Simulation summary

Ba4RhAsBrCl (P2/m), -1% strain applied along the [010] axis / HSE06 / theoretical bandgap: 1.1 eV
calcium wolframate (I41/a) / HLE17 / theoretical bandgap: 4.2 eV
In2AlNAs2 (P3m1), with the lattice vectors of In2AlNSb2 / r2SCAN / theoretical bandgap: 0.0 eV
KNaSrSn (F-43m), with the lattice vectors of KNaCaSn / HSE06 / theoretical bandgap: 1.4 eV
Ag2CdS4 (I41/a) / LDA (remark: doubtful: the gap is so narrow that the bands may be crossed or inverted) / theoretical bandgap: 0.0 eV
NbVMoO8 (Cm) / HSE06 / theoretical bandgap: 2.5 eV
Ni4Se3O (I-42m) / HISS (remark: doubtful) / theoretical bandgap: 1.4 eV
PdAl2 (Fm-3m), shear strain of +4.5% between the [110] and [001] directions / HSE06 / theoretical bandgap: 0.0 eV
ScAu2Sn (I4/mmm) / HSE06 / theoretical bandgap: 0.0 eV
MgCdZn2Se4 (P3m1) / B3PW91 / theoretical bandgap: 2.3 eV
Sr6HfO8 (Fm-3m) / DSH+SOC / theoretical bandgap: 6.8 eV
ZnCdGa4O8 (C2/m) / HISS / theoretical bandgap: 3.9 eV